Calculated properties

water attack on cluster-modeled InAs (In(OH)₂(H₂O)-AsH₂) with In-As bond rupture in aqueous solution, extra explicit H2O: 2, medium: pure water, reaction: hydrolysis; ωB97M-V/SMD//B3LYP-D4 (remark: this method missed its lab check; the metal has fewer neighbors than in many solids, so may react far more easily than its film; the metal may hold too few waters; ωB97M-V's barriers on metals are below measured ones); Gibbs free energy barrier at 25 °C (largest rise from the reactants or any preceding minimum) 105.1 kJ mol⁻¹; log10(k_Eyring/s⁻¹) per bond at 25 °C in pure water -5.6
HfZrO4 in Cmmm, interstitial Ag; DD-RSH-CAM (remark: a further charge may be stable; a lower state may be missing; the carriers may be the host's own; this method missed its lab check); most positive stable charge state 3 e; lowest value of q among the stable charge states -1 e
Si₂H₆* → SiH₃SiH₂* + H* over Si-terminated NiSi₂(111) in the presence of 7.8 CO per nm², cell cross-section 1.15 nm^2; rev-vdW-DF2 (remark: this method missed its lab check on clean surfaces' barriers; the layer has a lower arrangement that the search missed; the surface itself rearranges; counts from the reactant's rearranged layer; the top may be too high, as its layer is in a higher form than the reactant's; the layer is metastable; only an estimate, as no saddle converged); transition-state destabilisation relative to the clean surface, both energies referenced to the gas (positive = less stable) -0.08 eV
the gas-phase dissociative electron attachment e⁻ + MoCl3(OEt) → MoCl3⁻ + OEt; CCSD(T)//ωB97X-D3(BJ) (remark: not checked against measurements; a large triples correction; a structure keeps a stray imaginary mode); thermochemical onset at 0 K 0.90 eV
the reaction CCCHC(O)CO* → CCCHC(C)O* + O* on Rh(100); RPBE//rev-vdW-DF2; activation energy (Ea) relative to the adsorbed reactant state 1.17 eV
TiF₄/Al-terminated Al₃Ti(110) with an F precoverage of 15.0 nm⁻², cell cross-section 1.4 nm^2; r²SCAN+rVV10//rev-vdW-DF2 (remark: the same calculation in rev-vdW-DF2 missed its lab check on clean surfaces; the surface itself rearranges; an adsorbed state may be short-lived; the layer has a lower arrangement that the search missed; may include a further rebuilding of the surface; it binds differently on the clean surface); E_ads − E_ads(clean surface), positive if weaker 2.21 eV
AlAs (F-43m) with Si replacing 3.12% of the Al atoms (6.8×10²⁰ cm⁻³), neutral dopants in a periodic supercell, undoped r2SCAN lattice parameters; r²SCAN (remark: the same calculation in HSE06 missed its lab check); spin-orbit correction to the optical effective mass m*_opt in a rigid-band model of the pristine host at equal electron density 0.0 %
In₂O₃ in the amorphous state, In atom (with a share of the trapped electrons; neighbours O at 2.11, 2.15, 2.24 and 2.38 Å; nearest metal In at 3.15 Å; 2.01 Å from the defect) at an O vacancy (charge 0; the missing O was bonded to 4 In; nearest metals In at 2.0 Å, In at 2.1 Å, In at 2.3 Å, In at 2.8 Å and In at 3.4 Å); LAK ΔSCF on r²SCAN geometries (remark: not checked against measurements; a learned potential made the glass; the structure isn't a minimum in HSE06; it may ionize in a larger cell); In 3d core-level binding energy shift relative to the In average in the defect-free film -0.17 eV